Calculated properties

At the GGA-PBE level, a freestanding sheet of ScGe2SbSe5 (+3% in-plane biaxial strain) (remark: doubtful) shows a valence band maximum below the vacuum level of 5.3 eV.
According to GGA-PBEsol, tetragonal TaCaB4C4 (P4/m, no. 83) has a volume of 9 Å^3/atom.